Calculated properties

crystal, system, functional, remark, result
interstitial H atom in the vicinity of the a-Al2O3/a-InGaZn4O7 interface, "1.2 Å from interface 1 in a-InGaZn4O7, bonded to 1 O for q = +1 and to 1 In for q = -1", HISS, one site in one model; one charge is only metastable; the glass itself may hold the carrier; its depth differs with its charge; the same calculation in HSE06 missed its lab check, Fermi level above the amorphous InGaZn4O7 VBM at which charge states +1 and -1 have equal formation energy 3.98 eV
interstitial O atom in the vicinity of the a-HfO2/a-InGaZn4O7 interface, "0.5 Å into the amorphous InGaZn4O7 from interface 1, bonded to 1 Ga + 1 Hf + 1 O at charge 0, bonded to 1 Ga + 1 Hf + 2 Zn at charge -2", HISS, one site in one model; a metastable level in HSE06; the glass itself may hold the carrier; the same calculation in HSE06 missed its lab check, Fermi level above the amorphous InGaZn4O7 VBM at which charge states 0 and -1 have equal formation energy 2.89 eV